Simulation summary

slab model of the antipolar orthorhombic Pbca HfO$_{2}$ (100) surface (free-standing, 6 cation layers), indexed on a 10.0 × 5.2 × 5.0 Å cell, with 2 H2O taken up on each face per 26 Å² cell / r2SCAN+rVV10 (remark: not checked against measurements) / surface excess stress parallel to the cell edge of length 5.04 Å (positive values indicate tension) -1.39 N/m / surface stress ⊥ 5.04 Å cell edge (+ tensile, − compressive) -2.10 N/m / magnitude of the surface shear stress along the 5.04 Å cell edge 0.00 N/m
a free-standing (001) film of 6 cation layers cut from polar orthorhombic (Pca21) Hf0.5Zr0.5O2, polar axis c, Hf and Zr in alternate planes, with 1 × (O replaced by N on the positive face and H⁺ added on the negative face) per 26 Å² cell / r2SCAN+rVV10 (remark: not checked against measurements) / surface excess stress parallel to the cell edge of length 5.04 Å (positive values indicate tension) 1.59 N/m / surface stress ⊥ 5.04 Å cell edge (+ tensile, − compressive) 1.97 N/m / magnitude of the surface shear stress along the 5.04 Å cell edge 2.40 N/m